Computed values

| crystal | symmetry | case | method | result |
|---|---|---|---|---|
| cubic ordered Sr0.125Ca0.875 | Fm-3m, #225 | yttrium substitutional on strontium (Y_Sr), 1 out of 4 | r2SCAN | a 11.21 Å; average distance from the impurity site to the 12 nearest atoms 3.866 Å; volumetric strain based on volume per atom -1.861 % |
| Al5P3As2 | - | (010) film, about 8 Å thick ({110} on the underlying cubic axes) | PBEsol | a 9.627 Å; lattice parameter b 13.03 Å; mean nearest-neighbour distance 2.359 Å; separation of the outermost nuclei along the surface normal 6.476 Å |